First-principles data

According to r²SCAN, tetragonal CaCuMnGe2 (I-4m2) has a mean density of states in a window of roughly ±0.2 eV centred on E_F of 0.274 states/eV per atom, a spin polarisation near the Fermi level of 22.06 % and a maximum local spin moment of 3.814 μ_B.

At the r²SCAN level, triclinic Mg2PbGePAs3 (P1) (same cell size and shape as Mg2SnPbPAs3) (remark: without LO-TO splitting) shows a highest optical phonon frequency at Γ of 326 cm^-1.